formula, space group, case, method, work function [eV]
Zr5AlPb2, "I4/mcm, No. 140", (411) slab, r2SCAN, 3.80